Within DD-PBE0, Cl-doped amorphous Ga-Zn-O (one Cl_O, Ga:Zn = 2:1) (on an O site originally bonded to Ga (1.94 Å), Zn (1.97 Å), Zn (1.98 Å), Ga (2.13 Å), EF at the CBM, referenced to ½Cl2 and ½O2) (remark: a learned potential made the glass; not checked against measurements; one site in one model) is found to have an E^f (q = +1) of 2.82 eV and an E^f (q = -1) of 2.20 eV. The point defect Si(O) in normal spinel magnesium aluminate was studied in r2SCAN (remark: the spin is unsure; this charge state isn't settled), where its m_loc(Si), q = +5, PAW-sphere projection equals 0.10 μ_B, its m_loc(Si), q = +1, PAW-sphere projection equals 0.80 μ_B, its m_loc(Si), q = 0, PAW-sphere projection equals 0.48 μ_B and its m_loc(Si), q = -1, PAW-sphere projection equals 0.23 μ_B.